Simulation summary

Formula, Theory, Remark, "σ(ΔE) over sites per H for vacancy filling from H2(g), q_empty = 0, q_filled = +1, EF = E_CBM [eV]", "σ(ΔE) over sites per H for vacancy filling from H2(g), q_empty = +2, q_filled = +1, EF = E_CBM [eV]"
"substitutional H on an O site in amorphous In-Ga-Sn-Zn oxide, In:Ga:Sn:Zn = 2:1:1:2", r2SCAN meta-GGA, a learned potential made the glass; not checked against measurements, 0.30, 0.51